Simulation summary

crystal & case & theory & remark & common logarithm of the net per-site reaction rate in s⁻¹ at 150 °C, competition from other reactions ignored & common logarithm of the net per-site reaction rate in s⁻¹ at 250 °C, competition from other reactions ignored & common logarithm of the net per-site reaction rate in s⁻¹ at 350 °C, competition from other reactions ignored & common logarithm of the net per-site reaction rate in s⁻¹ at 450 °C, competition from other reactions ignored \\
\hline
methyl-terminated amorphous SiO₂ with residual OH (2.8 Si-CH₃ and 1.4 OH per nm²), a model of SiOCH & reaction O-H* + Ru(dmbd)(CO)3 → O-Ru(CO)3(dmbd·H)* (Ru(dmbd)(CO)3 = tricarbonyl(2,3-dimethylbutadiene)ruthenium), 1.45 nm² cell, gas at 10 Pa & transition-state theory on HSE06-D3(BJ)//r²SCAN+rVV10 & r2SCAN+rVV10 missed its lab check on sticking probabilities; a lower path may exist; one patch of a glass that a learned potential made; the product can fall back, so it assumes a further step that takes 1 s; the slab may have a lower form & -9.0 & -9.9 & -10.7 & -11.3 \\